Simulation summary

When a free-standing ZrO2 slab (parent phase: monoclinic P21/c, orientation: (-111), cation layers: 5) (under +3% biaxial strain, clean surfaces) is calculated with one-shot HSE06 on r²SCAN+rVV10 orbitals and geometries (remark: not checked against measurements; the k-mesh can miss a band edge), the E_ea relative to the bulk conduction-band edge (mean of both sides) is 2.29 eV.
When an unsupported (001) nanosheet comprising 12 cationic layers of t-Hf0.5Zr0.5O2 (P42/nmc) (hkl relative to a 3.6 Å × 3.6 Å × 5.2 Å cell, alternating Hf and Zr cation planes, unpassivated) is calculated with one-shot HSE06 on r²SCAN+rVV10 orbitals and geometries (remark: not checked against measurements; the k-mesh can miss a band edge), the E_ea relative to the bulk conduction-band edge (mean of both sides) is 2.98 eV.
We ran r²SCAN+rVV10 on a slab model of the orthorhombic Pca21 HfO2 (101) surface (free-standing, 8 cation layers) (polar axis: c, cell area: 36 Å², positive face: N replaces O, negative face: H⁺ added, 1 of each per cell) (remark: not checked against measurements; sensitive to the arrangement of H; the k-mesh can miss a band edge) and found that its bulk-based EA of the positively polarized surface is 1.92 eV and its bulk-referenced electron affinity (negative polarization face) is 1.17 eV.
We ran one-shot HSE06 on r²SCAN+rVV10 orbitals and geometries on the 10-cation-layer unsupported (001) slab of anatase TiO2 (space group I41/amd) (without adsorbed species) (remark: not checked against measurements; one-shot gaps come out too wide in this compound; the k-mesh can miss a band edge) and found that its χ (mean of both faces) is 3.84 eV and its calculated VBM–CBM gap (counting any surface states) is 3.65 eV.